1. ordered CdS0.5Se0.5 [P-4m2], +1% uniaxial strain parallel to [001]: GGA-PBEsol electron effective mass 0.08 electron masses
2. ordered Sc0.5In0.5N [R-3m], under +5.4% shear between [0001] and [1-100]: GGA-PBEsol electron effective mass 0.69 electron masses
3. ordered In0.5Al0.5N [R3m]: GGA-PBEsol electron effective mass 0.13 electron masses
4. magnesite (MgCO3) [R-3c]: GGA-PBE electron effective mass 1.17 electron masses
5. ordered Sn0.5Si0.5O2 [I-4], uniaxially strained by -3.6% along [001], zero transverse strain: GLLB-SC electron effective mass 0.66 electron masses
6. GeC [R-3m], +1.2% uniaxial strain parallel to [0001]: RPBE electron effective mass 0.31 electron masses
7. 2H-SnS2 [P-3m1], -1% biaxial strain in the (0001) plane: PBE+D3 electron effective mass 0.42 electron masses
8. BaAgSF [P4/nmm]: GGA-PBEsol electron effective mass 0.35 electron masses